DFT results

BiNbTe4(110) slab (Imma), 5.7 Å thin film by PBEsol -> ⟨dNN⟩ 2.701 angstrom, film thickness t from the outermost nuclear positions 3.498 angstrom, separation of the closest pair of atoms 2.623 angstrom
MoCoSi(110) slab (F-43m), 5.9 Å thin film by PBE -> ⟨dNN⟩ 2.327 angstrom, film thickness t from the outermost nuclear positions 4.049 angstrom, separation of the closest pair of atoms 2.255 angstrom